First-principles data

At the r2SCAN level, Cu5In (No. 164) shows an E_form of 0.22 eV/atom. According to r2SCAN+D3(BJ)-ATM, La3YO (No. 221) has a computed VBM–CBM gap of 0.00 eV. At the RPA@r2SCAN level, EuGe2-type BaSi2 shows an E_form of -0.39 eV/atom. Measurements on BaSi2 (Pnma) find a formation enthalpy of -36.6 kcal/mol, or -0.529 eV/atom (298 K). According to r2SCAN, Al3CuRh2Pt2 (No. 25) (SL with (m, n) = (2, 2)) has a Pt–neighbour distance averaged over the 8 closest atoms of 2.627 Å. According to PBEsol, In3AgAs2Se2 (No. 115) has an E_form of -0.28 eV/atom. At the MS-PBEl level, D022 Al3Ta shows a density of states within about 0.4 eV of the Fermi energy of 0.192 states/eV per atom. At the r2SCAN level, Ni2PdFe (No. 123) shows a total magnetic moment per atom of 1.28 μ_B/atom. At the OFR2 level, TaNbV2Cr2 (P-4m2) (2 + 2 superlattice) shows a volume of 14.1 Å^3/atom. According to PBEsol, AgPtRh (No. 10) (SL with (m, n) = (1, 1)) has a volume of 14.9 Å^3/atom. According to PBEsol+D3(BJ), GaIn3TeSeS2 (No. 6) (SL with (m, n) = (1, 1)) (remark: doubtful: it includes the strain energy of another functional's geometry) has an E_form of -0.52 eV/atom. According to PBEsol, RuFeP2 (No. 44) has an E_form of -0.41 eV/atom. According to AFQMC, cubic SrF2 (Fm-3m) has a bulk modulus B0 of 72 GPa. When it is measured, the bulk modulus is 71.4 GPa (adiabatic). According to r2SCAN, ZnHf2N (No. 63) has a density of states within about 0.4 eV of the Fermi energy of 0.362 states/eV per atom. At the HISS level, V4MoWMnFe (Pmm2) (1 + 1 superlattice) shows a density of states within about 0.4 eV of the Fermi energy of 0.335 states/eV per atom. At the r2SCAN level, TmNaS2 (No. 166) shows an E_form of -2.04 eV/atom. According to PBEsol+DMFT, TiLaGe (No. 129) has a highest long-lived on-site d-electron moment in the paramagnetic (PM) phase of 0.359 μ_B, a maximum equal-time d-shell moment of 1.654 μ_B and a quasiparticle mass renormalisation of 1.212. At the r2SCAN level, SnAuBa (No. 62) shows a lattice parameter a of 8.367 Å, a unit-cell parameter b of 5.019 Å, a lattice constant c of 8.244 Å, a density of 8.692 g/cm3, an average nearest-neighbour interatomic distance of 3.063 Å and a Sn–neighbour distance averaged over the 4 closest atoms of 2.937 Å. According to PBEsol, In2Cu2Mg4SrBa (No. 99) (SL with (m, n) = (2, 2)) has an E_form of -0.16 eV/atom. According to PET-MAD-S 1.6 (machine-learned potential), Cu2Ir2RuAgNb2 (No. 47) (SL with (m, n) = (1, 1)) has an E_form of -0.06 eV/atom. According to PBEsol, Al2Ru3W (No. 65) has a density of states within about 0.4 eV of the Fermi energy of 0.287 states/eV per atom. At the PET-MAD-S 1.6 (machine-learned potential) level, Sr4CaCdN2Bi2 (No. 123) (SL with (m, n) = (1, 1)) shows a bulk modulus B0 of 50 GPa. At the PBEsol level, Yb4Bi2O (I4/mmm) shows an average electron effective mass of 0.11 mₑ. At the SevenNet-0 (machine-learned potential) level, Ir5WTa6 (No. 65) shows a Voigt–Reuss–Hill shear modulus of 37.71 GPa, a modulus of elasticity (Hill average) of 108.0 GPa, a Γ-point frequency of the computational cell's topmost phonon branch of 136.2 cm⁻¹, a VRH Poisson's ratio of 0.432, a longitudinal wave velocity of the polycrystalline aggregate of 4.085 km/s and a transverse wave speed cT in a polycrystalline solid of 1.415 km/s. According to AM05, CoSi (No. 62) has a density of states within about 0.4 eV of the Fermi energy of 0.540 states/eV per atom. According to WC, NiAs-type SnIr (No. 194) has a density of states within about 0.4 eV of the Fermi energy of 0.456 states/eV per atom. At the BEEF-vdW level, Al3ZrHf (No. 5) (SL with (m, n) = (4, 4)) shows a density of states within about 0.4 eV of the Fermi energy of 0.549 states/eV per atom. At the HISS level, SnPb3O (No. 221) shows a computed VBM–CBM gap of 0.00 eV. At the vdW-DF-C09 level, HfZrTiN (Cm) (1 + 1 superlattice) (remark: doubtful: it includes the strain energy of another functional's geometry) shows an E_form of -1.13 eV/atom. According to PBEsol+SOC, Rh2VMn (No. 123) (SL with (m, n) = (1, 1)) (remark: not the ground state) has a computed VBM–CBM gap of 0.00 eV. At the WC level, TaZrSiGe3 (No. 25) (SL with (m, n) = (2, 2)) shows a density of states within about 0.4 eV of the Fermi energy of 0.533 states/eV per atom. According to r2SCAN, GaAl2Co2 (No. 164) has a volume of 13.3 Å^3/atom. According to MACE-MPA-0 (machine-learned potential), Pd3Pt2Co2Fe (No. 129) (SL with (m, n) = (2, 2)) has an E_form of -0.04 eV/atom.